Relaxed structures from a DFT study of these cases:
- a Si vacancy with added 3 H near the interface of SiO2 on Si(001) (model 2)
- a Si vacancy near the interface of SiO2 on Si(001) (model 2)

They can include metastable forms and reference structures, such as a clean host or a free molecule. Learned potentials proposed many of the starting structures, and made any amorphous part.

A periodic cell (H9O84Si166, charge -1), relaxed in HSE06:
259
Lattice="12.1738 0 0 0 12.1738 0 0.0833 -0.0539 29.9199" pbc="T T T"
H 12.073 8.159 0.068
Si 9.036 6.945 0.258
Si 7.026 10.745 0.557
Si 4.074 5.248 0.7
O 7.82 7.926 0.704
Si 0.929 0.409 0.838
O 8.581 5.572 0.974
Si 10.038 3.008 1.119
O 3.858 6.798 1.094
Si 11.135 7.75 1.125
H 3.525 1.222 1.163
Si 12.168 4.099 1.25
O 2.038 11.429 1.168
Si 4.912 1.751 1.251
Si 10.907 11.639 1.28
O 2.974 9.101 1.905
Si 7.299 8.849 1.974
Si 6.148 0.045 2.233
Si 1.121 2.338 2.309
Si 8.722 4.586 2.272
Si 4.73 3.754 2.388
Si 3.528 7.657 2.441
Si 9.915 1.143 2.498
Si 12.037 6.069 2.492
Si 10.983 9.654 2.489
Si 2.505 10.565 2.474
Si 5.574 8.008 3.53
Si 6.727 4.271 3.557
Si 9.021 9.192 3.642
Si 4.348 11.493 3.628
Si 7.926 0.657 3.653
Si 2.948 2.999 3.69
Si 1.784 6.678 3.722
Si 10.262 5.457 3.848
Si 0.628 10.222 3.844
Si 11.64 1.811 3.885
Si 6.122 6.128 4.909
Si 3.672 1.16 4.984
Si 7.301 2.474 5
Si 4.928 9.718 5.034
Si 8.484 10.995 5.037
Si 2.385 4.834 5.056
Si 9.629 7.353 5.059
Si 0.04 12.106 5.139
Si 10.967 3.651 5.17
Si 1.213 8.431 5.183
Si 4.283 5.475 6.311
Si 1.888 0.559 6.424
Si 5.482 1.827 6.353
Si 9.105 3.031 6.429
Si 7.848 6.705 6.414
Si 11.494 7.884 6.442
Si 3.094 9.095 6.415
Si 6.694 10.361 6.416
Si 10.33 11.539 6.415
Si 0.614 4.266 6.49
Si 6.088 0.015 7.743
Si 4.876 3.654 7.716
Si 3.671 7.266 7.742
Si 9.734 1.196 7.767
Si 1.25 2.395 7.772
Si 8.495 4.869 7.763
Si 12.14 6.083 7.817
Si 7.271 8.532 7.773
Si 10.937 9.726 7.785
Si 2.477 10.921 7.785
Si 7.914 0.586 9.109
Si 11.584 1.779 9.116
Si 3.066 3.031 9.116
Si 6.681 4.25 9.118
Si 10.315 5.453 9.144
Si 1.831 6.702 9.117
Si 5.454 7.913 9.123
Si 9.107 9.117 9.119
Si 0.619 10.32 9.121
Si 4.29 11.578 9.125
Si 3.659 1.205 10.504
Si 7.273 2.391 10.459
Si 10.951 3.601 10.459
Si 2.446 4.864 10.453
Si 6.08 6.095 10.464
Si 9.729 7.308 10.47
Si 1.225 8.515 10.503
Si 4.86 9.751 10.473
Si 8.54 10.951 10.478
Si 12.195 12.132 10.501
Si 9.111 2.958 11.787
Si 0.608 4.26 11.781
Si 4.264 5.491 11.82
Si 7.9 6.729 11.812
Si 11.549 7.894 11.84
Si 6.702 10.366 11.798
Si 1.847 0.547 11.88
Si 5.472 1.817 11.878
Si 3.054 9.144 11.853
Si 10.373 11.511 11.87
Si 8.485 4.825 13.045
Si 1.235 2.44 13.122
Si 12.206 6.082 13.145
Si 9.713 1.156 13.204
Si 4.889 3.686 13.207
Si 3.658 7.316 13.158
Si 7.373 8.607 13.172
Si 6.035 12.117 13.212
Si 11.012 9.699 13.273
Si 2.42 10.888 13.318
Si 10.283 5.418 14.36
Si 5.553 7.937 14.443
Si 11.591 1.837 14.458
Si 3.082 2.926 14.488
Si 6.754 4.287 14.528
Si 1.908 6.506 14.472
Si 7.853 0.516 14.558
Si 9.17 9.17 14.638
Si 0.617 10.239 14.75
Si 4.289 11.416 14.669
H 2.702 3.949 15.488
Si 7.306 2.412 15.828
Si 10.828 3.623 15.779
H 3.822 5.64 15.757
Si 6.517 6.272 15.794
Si 9.523 7.126 15.77
Si 12.113 0.078 15.904
Si 3.649 1.134 15.877
H 1.272 5.088 15.891
Si 1.219 8.213 15.935
Si 4.906 9.548 16.044
Si 8.502 10.975 16.086
O 8.018 6.703 16.399
Si 0.211 4.836 16.962
Si 4.497 6.224 16.975
Si 11.565 7.046 17.049
Si 5.455 1.92 17.149
Si 9.246 2.542 17.132
Si 10.089 0.266 17.154
Si 1.764 0.745 17.224
Si 3.272 8.258 17.24
Si 6.776 9.98 17.466
O 5.037 3.25 17.972
H 2.115 11.787 18.113
O 1.402 2.06 18.151
O 5.961 0.869 18.281
Si 4.296 4.554 18.547
O 9.034 3.269 18.615
Si 1.299 3.619 18.599
O 11.393 7.51 18.618
O 10.537 10.009 18.749
O 2.77 4.197 18.918
O 3.055 8.516 18.865
Si 6.018 11.588 18.963
Si 10.65 11.56 19.219
Si 7.358 8.477 19.303
O 8.933 8.046 19.398
Si 10.469 8.546 19.415
O 6.411 7.15 19.45
O 4.561 11.252 19.592
O 12.15 11.856 19.784
O 5.04 4.957 19.934
O 0.518 3.703 20.011
Si 8.95 3.067 20.215
O 7.031 11.634 20.225
Si 3.02 8.277 20.461
H 7.069 9.255 20.525
O 9.645 11.841 20.466
O 8.031 1.798 20.568
Si 5.515 6.361 20.559
O 2.429 -0.001 20.759
O 10.411 2.709 20.785
O 4.202 7.252 20.92
O 1.549 7.785 20.932
O 11.141 8.712 20.869
Si 8.216 0.245 20.963
O 8.344 4.357 20.994
Si 3.707 11.202 20.952
Si 0.851 0.081 21.085
Si 11.937 2.96 21.205
O 3.25 9.682 21.218
O 0.473 1.566 21.57
Si 0.125 7.938 21.687
O 6.424 5.96 21.849
O 11.696 6.457 21.901
O 4.593 11.649 22.223
Si 7.406 4.735 22.268
O 0.589 11.231 22.286
H 8.122 0.058 22.413
O 11.961 3.883 22.515
O 6.591 3.405 22.718
Si 11.922 5.383 23.068
O 0.255 8.771 23.078
Si 0.077 10.326 23.495
O 8.28 5.179 23.564
Si 4.646 -0.024 23.748
O 5.038 1.533 23.717
O 1.142 5.783 23.754
O 10.71 10.743 23.778
Si 6.144 2.635 24.065
O 10.781 5.51 24.191
O 3.196 11.936 24.429
O 5.739 11.362 24.623
Si 9.415 4.833 24.668
O 7.391 1.9 24.805
O 9.62 3.224 24.781
O 0.973 10.598 24.823
O 8.23 10.643 24.808
O 3.243 5.216 25.014
O 5.626 6.334 24.964
O 6.366 8.855 24.99
Si 9.751 11.112 25.021
O 5.48 3.721 25.05
O 9.694 0.559 25.204
Si 1.664 5.402 25.216
Si 8.884 1.945 25.44
Si 6.752 10.375 25.372
Si 4.752 5.076 25.488
Si 2.39 11.026 25.48
O 0.981 3.986 25.645
Si 6.022 7.585 25.906
O 3.264 9.729 25.89
O 9.095 5.463 26.12
O 1.302 6.619 26.225
O 10.341 10.218 26.227
O 2.9 2.472 26.597
Si 1.366 2.921 26.807
O 7.295 7.23 26.831
O 0.437 1.57 26.858
O 4.781 7.896 26.885
O 2.149 11.797 26.875
O 8.793 2.216 27.027
O 6.673 10.539 26.998
O 4.739 5.132 27.103
H 3.607 2.623 27.229
Si 8.216 6.014 27.35
Si 3.696 9.007 27.279
O 12.007 8.504 27.499
Si 1.081 7.436 27.606
Si 11.134 9.886 27.58
Si 0.906 0.24 27.691
O 7.278 4.78 27.837
O 12.031 11.203 27.876
O 2.401 8.317 27.95
O 5.38 2.898 28.114
O 1.121 3.704 28.18
Si 5.734 4.485 28.179
O 5.479 0.275 28.29
O 4.421 10.034 28.312
Si 5.828 10.855 28.372
O 9.288 0.162 28.527
Si 8.868 1.724 28.547
O 9.116 6.582 28.572
O 0.898 6.289 28.75
O 10.004 9.801 28.758
Si 5.84 1.654 29.063
O 1.277 0.738 29.188
O 7.434 1.811 29.276
Si 1.274 4.801 29.332
O 9.841 2.66 29.428
O 5.433 5.121 29.618
Si 9.394 11.095 29.601
O 2.834 4.736 29.806
